Simulation summary

Crystal & Space group & Method & Result \\
\hline
CeCl3F & C2/m & r2SCAN+rVV10 & calculated minimum direct band gap 1.09 eV \\
tetragonal Au₅Ca₂InPd₂ & P4/mbm & DFT (r2SCAN) & σ_abs/V for a small spherical nanoparticle in water at λ = 400–700 nm 25 μm²/μm³; σ_abs/V for a small spherical nanoparticle in water at λ = 700–1350 nm 3.4 μm²/μm³ \\